DFT results

Formula & System & Theory & Remark & ΔBE(O 1s) relative to the O mean in the defect-free film [eV] \\
\hline
a-InGaZnO$_4$ (low density, 5.24 g/cc) & O atom (neighbours Ga at 1.81 Å (which has 4 O), Zn at 1.89 Å (3 O), In at 2.08 Å (5 O)), no defects, quench #4 & r2SCAN ΔSCF & not checked against measurements; a learned potential made the glass & 0.63 \\